bare Ru(0001), surface Ru atom (bonded to 9 Ru, and to O of the adsorbate; level with the adsorbate-free surface's top heavy atom) beside intact adsorbed SiMe3(OH), coverage 0.99 per nm²; RPBE ΔSCF on r2SCAN+rVV10 geometries (remark: its lab check passed, but had no case like this); Ru 3d5/2 core-level binding energy (CLBE, Fermi-level reference, aligned to one measured peak): 279.82 eV; ΔEB(Ru 3d5/2) relative to the substrate line: -0.17 eV
bare RuAl(110), surface Ru atom (bonded to 6 Al and 4 Ru, and to O of the adsorbate; 0.1 Å above the adsorbate-free surface's top heavy atom; one of 4 alike) beside intact adsorbed RuO4, coverage 1.00 per nm²; PBEsol ΔSCF on r2SCAN+rVV10 geometries (remark: its lab check passed, but had no case like this; partly dissociated, with a bond stretched by over 18%; its calibration, in a metal, may not carry over; at best metastable, as a reacted form is lower); Ru 3d5/2 core-level binding energy (CLBE, Fermi-level reference, aligned to one measured peak): 278.94 eV